Calculated properties

Formula & Symmetry & Theory & Remark & Mean distance from the In site to its first shell of neighbours [Å] \\
\hline
monoclinic In3AsSb2 & Cm, No. 8 & DFT-PBEsol & - & 3.122 \\
In8N3As4Sb & P3m1 & DFT-r2SCAN & doubtful: the result may have an error that comes from the set-up or the analysis & 2.467 \\
monoclinic In4NP2Sb & Pm, No. 6 & DFT-r2SCAN & - & 2.427 \\
trigonal In4N2PAs & P3m1, No. 156 & DFT-r2SCAN & doubtful: the result may have an error that comes from the set-up or the analysis & 2.301 \\
monoclinic In4NP2As & Pm, No. 6 & DFT-PBEsol & doubtful: the result may have an error that comes from the set-up or the analysis & 2.432 \\
monoclinic indium telluride In3Te4 & C2/m, No. 12 & DFT-PBEsol & - & 2.976 \\
Pd3In4 & C2/m & DFT-r2SCAN & - & 2.815 \\
monoclinic In3AsS3 & P21/m, No. 11 & DFT-PBEsol & - & 2.762 \\